DFT results

Crystal, Space group, Case, expt., Functional, Remark, Calculated band gap [eV]
B2 MgTb(110) slab, -, 8.0 Å thick layer, -, LDA (VWN), -, 0.0
CdInAsS(11-20) slab, R3m, 12.7 Å thick layer, -, HSE06, -, 1.7
HfGe₆C₇, Imm2, -, -, GW (G0W0 from r2SCAN), -, 1.9
Ti₂Nb(001) slab, I4/mmm, 13.1 Å thick layer, "bulk Ti2Nb (phase not stated): band gap 0 eV (a metal, no gap)", HSE06, -, 0.0
LiH₂N, C2/c, "2D sheet, 2-layer", -, LDA, -, 2.6
Ir₃Zn, I4/mmm, -, -, r2SCAN+D3(BJ), -, 0.0
Cr2SbTe6, P-31m, -, -, LDA+SOC, not the ground state, 0.0
Ca3RhIn3Ge2, P-62m, "(10-10) surface, 12.7 Å film", -, HSE06, -, 0.0
RbCaVI₂Cl₄, C2, -, -, HSE06, -, 2.5
Nb3Ni5Sb5, C2, "(100) surface, 4.6 Å film", -, LDA, -, 0.0
Ti₂GaC(11-20) slab, R-3m, 4.6 Å thick layer, -, HSE06, -, 0.0
Ru₅Ni₂(11-20) slab, R-3m, 4.0 Å thick layer, -, HSE06, -, 0.0
Pd5InSe, P4/mmm, -, -, r2SCAN, -, 0.0
Zn₂NI(100) slab, Pnma, 9.5 Å thick layer, -, HISS, -, 2.8
Ba₂GeP₂, P2₁/c, -, -, r2SCAN0, -, 1.6
zircon-type BiVO₄, -, -, -, HISS+SOC, -, 4.1